First-principles data

crystal & system & method & remark & result \\
\hline
amorphous InGaZnO$_{4}$ quenched at 270 K/ps & O atom (bonded to 1 Ga and 2 Zn; to 1 In, 1 Ga and 2 Zn without the defect; 2.52 Å from the defect) at an O vacancy (charge +2; the missing O was bonded to 1 Ga and 2 Zn; nearest metals Zn at 2.2 Å, Zn at 2.4 Å, Ga at 2.5 Å, Ga at 2.7 Å and Ga at 2.7 Å) & DFT-r2SCAN & such values missed their lab check; a learned potential made the glass; includes a lasting rearrangement of the glass; the sign means little, as η is near 1 & quadrupole coupling C_Q of ¹⁷O -4.29 MHz; field-gradient asymmetry η 0.97 \\
amorphous 1:1:2 indium-gallium-zinc oxide & O atom (bonded to 1 Ga and 3 Zn at 1.87 to 2.38 Å), quenched sample no. 5, free of defects & LAK on r2SCAN geometries & such values missed their lab check; a learned potential made the glass & quadrupole coupling C_Q of ¹⁷O 3.38 MHz \\
amorphous gallium zinc oxide with an atomic Ga:Zn ratio of 1:2 & O atom (bonded to 4 Zn; 3.16 Å from the defect) at an O vacancy holding one H (charge +1; as H on metal; the missing O was bonded to 1 Ga and 3 Zn; nearest metals Ga at 1.8 Å, Zn at 1.9 Å, Zn at 2.4 Å, Zn at 3.0 Å and Zn at 3.2 Å) & DFT-r2SCAN & such values missed their lab check; a learned potential made the glass & quadrupole coupling C_Q of ¹⁷O 2.08 MHz; field-gradient asymmetry η 0.35 \\
amorphous 1:2:1 indium-gallium-zinc oxide & O atom (bonded to 3 In; 2.81 Å from the defect) at an O vacancy holding two H (charge 0; as two H on metals; the missing O was bonded to 1 In, 2 Ga and 1 Zn; nearest metals Ga at 1.8 Å, Ga at 2.1 Å, In at 2.1 Å, Zn at 2.6 Å and Zn at 3.6 Å) & DFT-r2SCAN & such values missed their lab check; a learned potential made the glass & quadrupole coupling C_Q of ¹⁷O 5.91 MHz; field-gradient asymmetry η 0.13 \\
amorphous 1:1:4 indium-gallium-zinc oxide & O atom (bonded to 1 Ga and 2 Zn; 1.90 Å from the defect) at interstitial H (charge +1; as a hydroxyl; nearest metals Zn at 2.5 Å, Zn at 2.5 Å, Zn at 2.6 Å, Zn at 2.7 Å and Ga at 3.2 Å) & LAK on r2SCAN geometries & such values missed their lab check; a learned potential made the glass & quadrupole coupling C_Q of ¹⁷O 2.64 MHz \\
amorphous gallium zinc oxide with an atomic Ga:Zn ratio of 1:1 & O atom (bonded to 2 Ga and 1 Zn; 3.46 Å from the defect) at interstitial H (charge -1; as a hydroxyl; nearest metals Ga at 2.4 Å, Ga at 2.5 Å, Zn at 2.5 Å, Ga at 2.7 Å and Ga at 2.9 Å) & HSE06 on r2SCAN geometries & such values missed their lab check; a learned potential made the glass; metals trap two of the electrons, and in HSE06 such forms are almost never as stable as charge +1; includes a lasting rearrangement of the glass & quadrupole coupling C_Q of ¹⁷O 4.35 MHz \\
amorphous 1:3:2 indium-gallium-zinc oxide & O atom (bonded to 1 In, 1 Ga and 1 Zn; 3.25 Å from the defect) at interstitial H (charge +1; as a hydroxyl; nearest metals Ga at 2.3 Å, Zn at 2.4 Å, Zn at 2.7 Å, Zn at 2.7 Å and Ga at 3.2 Å) & DFT-r2SCAN & such values missed their lab check; a learned potential made the glass & quadrupole coupling C_Q of ¹⁷O 5.29 MHz; field-gradient asymmetry η 0.20 \\
amorphous indium gallium oxide with an atomic In:Ga ratio of 2:1 & O atom (bonded to 1 In and 2 Ga at 1.91 to 2.16 Å), quenched sample no. 2, free of defects & HSE06 on r2SCAN geometries & such values missed their lab check; a learned potential made the glass & quadrupole coupling C_Q of ¹⁷O 4.07 MHz \\
amorphous 2:1:2 indium-gallium-zinc oxide & O atom (bonded to 1 In, 1 Ga and 1 Zn; 3.04 Å from the defect) at an O vacancy holding one H (charge +1; as H on metal; the missing O was bonded to 2 In, 1 Ga and 1 Zn; nearest metals Zn at 1.9 Å, In at 2.2 Å, Ga at 2.4 Å, In at 2.6 Å and Zn at 3.1 Å) & DFT-r2SCAN & such values missed their lab check; a learned potential made the glass; the sign means little, as η is near 1 & quadrupole coupling C_Q of ¹⁷O 4.16 MHz; field-gradient asymmetry η 0.91 \\
amorphous 1:3:6 indium-gallium-zinc oxide & O atom (bonded to 1 In, 1 Ga and 1 Zn; 2.71 Å from the defect) at an O vacancy (charge 0; the missing O was bonded to 1 In, 1 Ga and 1 Zn; nearest metals Ga at 1.7 Å, In at 1.8 Å, Zn at 2.5 Å, Zn at 3.3 Å and Zn at 3.5 Å) & LAK on r2SCAN geometries & such values missed their lab check; a learned potential made the glass & quadrupole coupling C_Q of ¹⁷O 3.73 MHz \\
amorphous indium gallium oxide with an atomic In:Ga ratio of 1:5 & O atom (bonded to 1 In and 3 Ga; to 1 In and 2 Ga without the defect; 3.02 Å from the defect) at an O vacancy (charge 0; the missing O was bonded to 3 Ga; nearest metals Ga at 1.5 Å, Ga at 1.8 Å, Ga at 2.1 Å, Ga at 3.2 Å and Ga at 3.5 Å) & DFT-r2SCAN & such values missed their lab check; a learned potential made the glass & quadrupole coupling C_Q of ¹⁷O -3.97 MHz; field-gradient asymmetry η 0.65 \\
amorphous indium zinc oxide with an atomic In:Zn ratio of 1:2 & O atom (bonded to 2 In and 2 Zn; to 2 In and 1 Zn without the defect; 3.69 Å from the defect) at an O vacancy (charge 0; the missing O was bonded to 4 In; nearest metals In at 1.7 Å, In at 1.8 Å, In at 2.5 Å, Zn at 2.9 Å and In at 2.9 Å) & LAK on r2SCAN geometries & such values missed their lab check; a learned potential made the glass; includes a lasting rearrangement of the glass & quadrupole coupling C_Q of ¹⁷O 3.89 MHz \\
amorphous 5:1:6 indium-gallium-zinc oxide & O atom (bonded to 1 In and 3 Zn; 2.54 Å from the defect) at interstitial H (charge -1; as H on metal; nearest metals In at 1.9 Å, Zn at 1.9 Å, Zn at 2.4 Å, In at 2.5 Å and Ga at 3.2 Å) & HSE06 on r2SCAN geometries & such values missed their lab check; a learned potential made the glass; usually not the lowest form at this charge & quadrupole coupling C_Q of ¹⁷O 3.81 MHz \\
amorphous gallium zinc oxide with an atomic Ga:Zn ratio of 2:1 & O atom (bonded to 3 Ga at 1.88 to 1.92 Å), quenched sample no. 2, free of defects & DFT-r2SCAN & such values missed their lab check; a learned potential made the glass & quadrupole coupling C_Q of ¹⁷O 6.18 MHz; field-gradient asymmetry η 0.41 \\
amorphous In-Ga-Zn oxide (In:Ga:Zn = 5:1:3) & O atom (bonded to 2 In and 2 Zn; 2.39 Å from the defect) at interstitial H (charge -1; as H on metal; nearest metals In at 1.8 Å, In at 2.1 Å, Zn at 2.3 Å, In at 3.2 Å and In at 3.3 Å) & LAK on r2SCAN geometries & such values missed their lab check; a learned potential made the glass; usually not the lowest form at this charge; includes a lasting rearrangement of the glass & quadrupole coupling C_Q of ¹⁷O 1.93 MHz \\
amorphous In-Ga-Zn oxide (In:Ga:Zn = 4:2:3) & O atom (bonded to 3 In; 3.31 Å from the defect) at an O vacancy (charge 0; the missing O was bonded to 3 In; nearest metals In at 1.5 Å, In at 2.1 Å, In at 2.5 Å, Zn at 2.8 Å and Zn at 3.3 Å) & HSE06 on r2SCAN geometries & such values missed their lab check; a learned potential made the glass & quadrupole coupling C_Q of ¹⁷O 4.71 MHz \\
amorphous 2:2:1 indium-gallium-zinc oxide & O atom (bonded to 1 In, 2 Ga and 1 Zn at 1.93 to 2.35 Å), quenched sample no. 1, free of defects & HSE06 on r2SCAN geometries & such values missed their lab check; a learned potential made the glass & quadrupole coupling C_Q of ¹⁷O 4.71 MHz \\
amorphous indium zinc oxide with an atomic In:Zn ratio of 1:1 & O atom (bonded to 2 In and 1 Zn; 2.01 Å from the defect) at an O vacancy (charge +2; the missing O was bonded to 3 In; nearest metals In at 1.9 Å, In at 2.1 Å, In at 2.6 Å, Zn at 2.9 Å and Zn at 3.3 Å) & DFT-r2SCAN & such values missed their lab check; a learned potential made the glass & quadrupole coupling C_Q of ¹⁷O 6.28 MHz; field-gradient asymmetry η 0.46 \\
amorphous In-Ga-Zn oxide (In:Ga:Zn = 4:1:1) & O atom (bonded to 3 In and 1 Ga at 2.03 to 2.39 Å), defect-free, quenched sample 4 & r2SCAN with semicore states & such values missed their lab check; a learned potential made the glass & quadrupole coupling C_Q of ¹⁷O 1.51 MHz \\
amorphous 3:1:2 indium-gallium-zinc oxide & O atom (bonded to 1 In, 1 Ga and 2 Zn at 1.83 to 2.52 Å), quenched sample no. 4, free of defects & HSE06 on r2SCAN geometries & such values missed their lab check; a learned potential made the glass & quadrupole coupling C_Q of ¹⁷O 2.69 MHz \\
amorphous indium zinc oxide with an atomic In:Zn ratio of 5:1 & O atom (bonded to 3 In; 3.32 Å from the defect) at interstitial H (charge -1; as a hydroxyl; nearest metals In at 2.7 Å, In at 2.8 Å, In at 2.8 Å, In at 2.8 Å and In at 2.9 Å) & HSE06 on r2SCAN geometries & such values missed their lab check; a learned potential made the glass; metals trap two of the electrons, and in HSE06 such forms are almost never as stable as charge +1; includes a lasting rearrangement of the glass & quadrupole coupling C_Q of ¹⁷O 5.26 MHz \\
amorphous In2O3 & O atom (bonded to 4 In; to 3 In without the defect; 2.91 Å from the defect) at interstitial H (charge -1; as a hydroxyl; nearest metals In at 2.2 Å, In at 2.4 Å, In at 2.5 Å, In at 3.0 Å and In at 3.4 Å) & DFT-r2SCAN & such values missed their lab check; a learned potential made the glass; it may ionize in a larger cell; metals trap two of the electrons, and in HSE06 such forms are almost never as stable as charge +1 & quadrupole coupling C_Q of ¹⁷O -4.18 MHz; field-gradient asymmetry η 0.55 \\
amorphous 2:1:3 indium-gallium-zinc oxide & O atom (bonded to 2 In and 2 Zn; 3.32 Å from the defect) at interstitial H (charge +1; as a hydroxyl; nearest metals In at 2.3 Å, Zn at 2.5 Å, In at 2.6 Å, Zn at 3.0 Å and In at 3.1 Å) & LAK on r2SCAN geometries & such values missed their lab check; a learned potential made the glass & quadrupole coupling C_Q of ¹⁷O -1.86 MHz \\
amorphous Ga$_{2}$O$_{3}$ & O atom (bonded to 3 Ga; to 4 Ga without the defect; 2.76 Å from the defect) at interstitial H (charge -1; as H on metal; nearest metals Ga at 1.6 Å, Ga at 1.9 Å, Ga at 2.8 Å, Ga at 2.9 Å and Ga at 2.9 Å) & LAK on r2SCAN geometries & such values missed their lab check; a learned potential made the glass; usually not the lowest form at this charge & quadrupole coupling C_Q of ¹⁷O 1.89 MHz \\